{"formula": "reduced-density amorphous InGaZnO4 (ρ = 5.24 g cm⁻³)", "case": "O atom (of a hydroxyl; neighbours Ga at 1.94 Å (which has 5 O), In at 2.31 Å (6 O); H at 0.968 Å; 0.97 Å from the defect) at interstitial H (charge +1; as a hydroxyl; nearest metals Ga at 2.4 Å, Ga at 2.6 Å, In at 2.8 Å, In at 3.1 Å and Zn at 3.3 Å)", "xc": "r²SCAN with half a core hole", "remark": "such values missed their lab check; a learned potential made the glass; includes a lasting rearrangement of the glass", "O K-edge absorption onset shift relative to the same atom without the defect [eV]": 2.78, "centre-of-gravity shift of the O K-edge absorption spectrum with respect to the same atom in the defect-free cell [eV]": 1.44}